When AuTa3 [Pm-3n] (lattice parameters set to Hf3Au values) is calculated with PBEsol (remark: without LO-TO splitting), the highest-frequency Γ mode without LO–TO splitting is 186 1/cm.